Computed values

When Fr3KCl4 in Cmmm is calculated with r2SCAN+rVV10, the energy above the hull (EAH) is 60 meV per atom, the volumetric mass density is 4.33 g/cm3 and the formation energy with SOC is -2.213 eV/atom.
When Co4Zn5 in I4/mmm is calculated with r2SCAN, the shear modulus is 61.9 GPa, the elastic modulus is 162 GPa, the Poisson ratio (ν) is 0.31, the volumetric mass density is 8.46 g/cm3, the bulk modulus is 138 GPa and the universal anisotropic index is 2.0.
We ran r2SCAN on Cu2RuGa in P4/mmm and found that its σ_abs/V for a small spherical nanoparticle in water at λ = 400–700 nm is 15 μm²/μm³ and its σ_abs/V for a small spherical nanoparticle in water at λ = 700–1350 nm is 5.0 μm²/μm³.
When Sc3Ni7Si4 in C2/m is calculated with r2SCAN, the plasma frequency is 2.63 eV, the √⟨v_F²⟩ is 2.48 ×10⁵ m/s, the resistivity–mean free path product (ρλ) is 19.0 ×10⁻¹⁶ Ω m², the smallest intraband plasma frequency is 2.12 eV, the max. plasma freq. is 3.01 eV and the ρ_0λ along the best axis is 13.5 ×10⁻¹⁶ Ω m².
When NbPd5P in P4/mmm is calculated with r2SCAN, the bulk modulus is 190 GPa.
When PbPuO4 in Pbcm is calculated with r2SCAN+U, the E_f is -2.2 eV/atom.
When ZrPdIn in P63/mmc is calculated with r2SCAN, the σ_abs/V for a small spherical nanoparticle in water at λ = 400–700 nm is 15 μm²/μm³ and the σ_abs/V for a small spherical nanoparticle in water at λ = 700–1350 nm is 4.3 μm²/μm³.
When Hf2TiZn6 in P6/mmm is calculated with r2SCAN (remark: metallic, and in good metals electrons carry most of the heat), the B/G ratio is 1.53, the longitudinal elastic wave velocity (v_l) is 4.90 km/s, the speed of sound (transverse waves) is 2.90 km/s, the Debye-averaged speed of sound is 3.21 km/s, the θ_D is 379 K and the glass limit of κ_lat is 0.94 W m⁻¹ K⁻¹.
When Sc6Ni2Ga in Immm is calculated with r2SCAN, the plasma frequency is 1.56 eV, the √⟨v_F²⟩ is 1.48 ×10⁵ m/s, the resistivity–mean free path product (ρλ) is 33.2 ×10⁻¹⁶ Ω m², the smallest intraband plasma frequency is 1.37 eV, the max. plasma freq. is 1.88 eV and the ρ_0λ along the best axis is 24.3 ×10⁻¹⁶ Ω m².
We ran r2SCAN on FeCo2 in Cmmm and found that its σ_abs/V for a small spherical nanoparticle in water at λ = 400–700 nm is 15 μm²/μm³ and its σ_abs/V for a small spherical nanoparticle in water at λ = 700–1350 nm is 5.9 μm²/μm³.
We ran r2SCAN+rVV10 on NaZnSbS3 in P21/m and found that its barycentre of the filled part of the S 3p band referenced to the valence band edge E_v is -2.33 eV.
We ran HSE06 on Tl2NbCl6 in I4/mmm and found that its calculated smallest direct band-gap energy E_g,dir is 1.61 eV.
When Ba2MgPd4Ge3 in P-4m2 is calculated with r2SCAN (remark: metallic, and in good metals electrons carry most of the heat), the B/G ratio is 3.53, the longitudinal elastic wave velocity (v_l) is 3.76 km/s, the speed of sound (transverse waves) is 1.71 km/s, the Debye-averaged speed of sound is 1.92 km/s, the θ_D is 206 K and the glass limit of κ_lat is 0.52 W m⁻¹ K⁻¹.
We ran r2SCAN+U on Pb2MnO4 in P-421c and found that its hole effective mass m_h* in the (001) plane is 23 m0 and its hole effective mass along c is 2.7 m0.
When MnRhGa2 in P4/mmm is calculated with r2SCAN, the unscreened Drude plasma energy is 5.45 eV, the minimum principal-axis bare plasma energy ħω_p,min is 4.83 eV, the lowest plasmon energy is 18.20 eV, the localized surface plasmon resonance quality factor −ε_1/ε_2 at 633 nm is 0.01, the fraction of incident sunlight absorbed by an opaque specimen is 44 % and the T_lum (film thickness 10 nm) is 32 %.
We ran r2SCAN+rVV10 on Ba2IrZnN in P4/mmm and found that its N 2p PDOS per atom integrated over occupied states is 4.2 and its occupied N 2p band center relative to the Fermi level is -4.80 eV.